Computed values

RPBE//rev-vdW-DF2 run on dissociation of adsorbed NH into adsorbed H and N on Al/Ir-terminated IrAl(110) finished: activation barrier from the adsorbed reactant = 1.56 eV
DFT-LDA run on tetragonal (P42/nmc) ZrO2 with Si on 6.25% of the cation sites, clamped to the polar phase's (001) plane at -2% biaxial strain, in its own lowest orientation, one quasi-random Zr30Si2O64 cell (remark: not checked against measurements) finished: shortest edge of the pseudocubic cell = 4.904 Å, middle edge of the pseudocubic cell = 5.059 Å, longest edge of the pseudocubic cell = 5.132 Å